First-principles data

* pristine (-111) facet of m-HfO2, surface Hf atom (bonded to 6 O and H; 1.4 Å below the adsorbate-free surface's top heavy atom; one of 3 alike) beside intact adsorbed Si2H6, at a coverage of 0.76/nm²: r2SCAN+rVV10 (remark: at best metastable, as a reacted form is lower) Hf-O bond length (min) 2.09 Å, distance from Hf to its farthest bonded O neighbor 2.15 Å, Hf–H bond length 2.17 Å